First-principles data

Formula, Space group, Case, Method, Density of states within about 0.2 eV of the Fermi level [states/eV per atom]
monoclinic LiSbS, C2/m, at 3 GPa, PBEsol, 0.124